With r2SCAN meta-GGA, we obtain for Ca replacing Ti in Cr3Si-type Ti3Pt (1 in 24) a lattice constant a of 5.057 Å, a mean distance from the doped site to its 14 nearest neighbours of 3.024 Å and a change in volume per atom of 2.076 %.